Simulation summary

[r²SCAN] rhombohedral Br1 I1 Mg4 N2 (space group R-3m): electron band mass = 0.21 m_e